DFT results

crystal	space group	case	theory	remark	isotropic HFCC for ¹³C [MHz]	dipolar ¹³C hyperfine coupling constant T (A∥ = a_iso + 2T) [MHz]	Voronoi spin population of the atom [electrons]
diamond (carbon)	-	Al_C–Sn_C, charge 0, spin 1/2, about Cs symmetry, nucleus: C with 4 C at 1.50 to 1.62 Å and 1 Al at 2.11 Å, 2.98 Å from the atom with the most spin, mean of 2 alike	PBEsol on HSE06 geometries	-	-9.78	1.37	0.006
4H-SiC	P63mc	Al on Si's site next to B on C's site, 4H polytype, charge +1, spin 1/2, on the hexagonal site of Si and the quasi-cubic site of C, about Cs symmetry, nucleus: C with 4 Si at 1.87 to 1.90 Å, 3.13 Å from the atom with the most spin, mean of 2 alike	PBEsol on HSE06 geometries	this charge is never the stable one; probably depends on the cell's size	2.74	5.23	0.047